| formula | space group | functional | remark | highest-frequency Γ mode without LO–TO splitting [cm-1] |
|---|---|---|---|---|
| hexagonal Nb₂CoAl₃ | P6₃/mmc | PBEsol | without LO-TO splitting | 528 |